CaRuPtSi2 in I-4m2
functional: PBEsol
volume: 16.6 Å³/atom

Ba2ZnF6 in I4/mmm
functional: r2SCAN
volume: 15.1 Å³/atom

rhombohedral In3GaP4 in R-3m, no. 166
functional: HSE06
remark: doubtful
density of states within about 0.2 eV of the Fermi level: 0.367 states/eV per atom

Sc3RuGa3Ge2 in P-62m
functional: WC
density of states within about 0.2 eV of the Fermi level: 0.301 states/eV per atom

cubic strontium boride in Pm-3m, no. 221
functional: HSE06
volume: 10.5 Å³/atom

tetragonal Ni3Zn in I4/mmm, no. 139
functional: SevenNet-l3i5 (machine-learned potential)
energy of formation: -0.13 eV/atom

rhombohedral CsCuF6 in R-3, no. 148
functional: PET-MAD-S 1.6 (machine-learned potential)
volume: 16.7 Å³/atom

tetragonal FeAg8 in I4/mmm, no. 139
functional: EAM (force field)
volume: 16.6 Å³/atom